Calculated properties

[isotropic Eliashberg theory in PBEsol] Ba2V5As5 (space group I4/m, No. 87): superconducting temperature by isotropic Eliashberg theory = 0.5 K
[isotropic Eliashberg theory in PBEsol] Ta3MoMn4 (space group Im-3m, No. 229): superconducting temperature by isotropic Eliashberg theory = 0.0 K